Simulation summary

ordered Mg0.75Cd0.25Te (No. 215), C(Cd), ordered phase of the alloy | DD-RSH-CAM | C–Mg nearest-neighbour bond length for charge -2: 2.19 Å | C dopant offset from the lattice site at q = -2: 2.23 Å